Simulation summary

compound	symmetry	measured	functional	result
rock-salt AgBr	Fm-3m	C44 7.2 GPa (bromyrite, single crystal, 299 K)	B3LYP	C$_{33}$ 41.7 GPa; C$_{44}$ 9.4 GPa; C$_{66}$ 9.4 GPa
wolframite-type WMgO$_4$	P2/c	formation enthalpy -366.3 kcal/mol (298 K)	HSE06, corrected for spin-orbit coupling	enthalpy of formation -2.44 eV/atom